Computed values

| crystal | symmetry | method | result |
|---|---|---|---|
| RbBiCl4 | C2/c | r²SCAN+rVV10 shifted to the HSE06 gap | 589 nm refractive index for polarization 29° off the c-axis 1.85; refractive index for 589 nm light polarised at an angle of 41° to the a-axis 1.91; b-axis refractive index at 589 nm 1.92 |
| Ga₂Na₂GeO₆ | No. 12 | r²SCAN shifted to the HSE06 gap | refractive index at 589 nm normal to the ab plane 1.71; RI at 589 nm (along a) 1.80; b-axis refractive index at 589 nm 1.80 |
| Ga₂Li₂GeS₆ | No. 43 | r²SCAN shifted to the HSE06 gap | RI at 589 nm (along a) 2.29; b-axis refractive index at 589 nm 2.26; refractive index for 589 nm light polarised parallel to the c-axis 2.27 |
| SnFe₂Br₆Cl₂ | No. 147 | r²SCAN+U+rVV10 shifted to the HSE06 gap | n(E ⊥ c) at 589 nm 2.65; refractive index for 589 nm light polarised parallel to the c-axis 2.44 |
| Ca₇GeN₆ | No. 60 | r²SCAN shifted to the HSE06 gap | RI at 589 nm (along a) 2.45; b-axis refractive index at 589 nm 2.43; refractive index for 589 nm light polarised parallel to the c-axis 2.45 |
| La3NpP2N8 | P-3m1 | r²SCAN shifted to the HSE06 gap | n(E ⊥ c) at 589 nm 2.91; refractive index for 589 nm light polarised parallel to the c-axis 2.85 |
| C₇H₁₄Cl₂O₃ | No. 31 | r²SCAN+rVV10 shifted to the HSE06 gap | RI at 589 nm (along a) 1.62; b-axis refractive index at 589 nm 1.55; refractive index for 589 nm light polarised parallel to the c-axis 1.56 |
| KSc(C2O4)2·2H2O | P6222 | r²SCAN+rVV10 shifted to the HSE06 gap | n(E ⊥ c) at 589 nm 1.57; refractive index for 589 nm light polarised parallel to the c-axis 1.55 |
| Tl2Ce2MnS6 | C2/m | r²SCAN+rVV10 shifted to the HSE06 gap | b-axis refractive index at 589 nm 2.55; refractive index for 589 nm light polarised at an angle of 28° to the a-axis 2.71; 589 nm refractive index for polarization 11° off the c-axis 2.96 |
| MgRbSbS₃ | No. 11 | r²SCAN+rVV10 shifted to the HSE06 gap | 589 nm refractive index for polarization 12° off the c-axis 2.21; refractive index for 589 nm light polarised at an angle of 24° to the a-axis 2.64; b-axis refractive index at 589 nm 2.78 |
| RhLiNa₂Cl₆ | No. 146 | r²SCAN shifted to the HSE06 gap | n(E ⊥ c) at 589 nm 1.83; refractive index for 589 nm light polarised parallel to the c-axis 1.80 |
| AgCs₂Br₇ | No. 139 | r²SCAN+rVV10 shifted to the HSE06 gap | n(E ⊥ c) at 589 nm 1.20; refractive index for 589 nm light polarised parallel to the c-axis 2.37 |
| Pt₃TeO₈ | No. 186 | r²SCAN shifted to the HSE06 gap | n(E ⊥ c) at 589 nm 3.13; refractive index for 589 nm light polarised parallel to the c-axis 2.70 |
| GaHgTlF₆ | No. 149 | r²SCAN shifted to the HSE06 gap | n(E ⊥ c) at 589 nm 1.65; refractive index for 589 nm light polarised parallel to the c-axis 1.63 |
| AgYCaTe₂S | No. 63 | r²SCAN+rVV10 shifted to the HSE06 gap | RI at 589 nm (along a) 3.46; b-axis refractive index at 589 nm 3.53; refractive index for 589 nm light polarised parallel to the c-axis 3.08 |
| GaSr₂AsSe₅ | No. 36 | r²SCAN+rVV10 shifted to the HSE06 gap | RI at 589 nm (along a) 3.67; b-axis refractive index at 589 nm 3.00; refractive index for 589 nm light polarised parallel to the c-axis 3.42 |